Calculated properties

C on Si's site with added H near the interface of nitrided SiO2 on 4H-SiC(11-20), 0.9 Å into the 4H-SiC from interface 1; HSE06 (remark: one site in one model); total spin magnetisation in charge state -1: 0.00 μB